Computed values

Compound  Space group  Theory  Nearest neighbours (Au–Si) [Å]  Nearest neighbours (Ca–Au) [Å]
Ca₂Au₃Si  Cm, No. 8  r2SCAN  2.48  3.05